crystal, symmetry, case, method, remark, E_ads(S) from RPBE [eV]
Ag10CdSb, #12, (001) surface plane, RPBE, -, 0.37
Pd2Pt3Ga, #193, (0001) surface plane, RPBE, -, -1.16
Rh3Sb2Te6, #148, (10-11) surface plane, RPBE, -, 0.25
Ag (silver), -, (111) surface plane, RPBE, -, -0.02
L1₀-ordered AgAu, -, (101) surface plane, RPBE, -, -0.17
Ag9Au2Sb, #12, (001) surface plane, RPBE, relaxed again to a volume 11% larger than its try's, 0.49